First-principles data

| compound | method | remark | segregation energy referenced to the identical defect in bulk TaN (negative values favor segregation) [eV] |
|---|---|---|---|
| diffusion of the pair of substitutional C and a vacancy on N sites along the (11-21) twin boundary in WC-type TaN | DFT-PBEsol | not checked against measurements | -1.46 |